DFT results

According to HSE06 hybrid DFT, In6Al6SbAs11 (space group P222_1) has a calculated bandgap of 1.33 eV. At the r2SCAN meta-GGA level, Sc2Hf5Nb3C10 (space group R-3m) shows a compression modulus of 247 GPa. According to r²SCAN+rVV10, PoO(TeO3) (space group Pnma) has a calculated bandgap of 3.20 eV. According to HSE06 hybrid DFT, CsCaPO4 (space group I-4) has a calculated bandgap of 5.87 eV.